Simulation summary

formula & space group & method & result \\
\hline
CuZn2Mn3O8 & C2/m & r²SCAN & largest atomic moment 3.20 μB; magnetisation 0.32 T; lead of parallel spins over the best other order -8.8 meV per magnetic atom \\
Sr$_2$Lu$_6$O$_{11}$ & No. 12 & HSE06 & calculated band gap 4.84 eV \\
Cs$_4$BaU$_3$O$_{12}$ & No. 229 & HSE06 & calculated band gap 3.64 eV \\
BaAl2SiS6 & Cc & r²SCAN+rVV10 & density 3.04 g/cm³; energy above competing phases 20 meV/atom; cohesive energy 4.73 eV/atom \\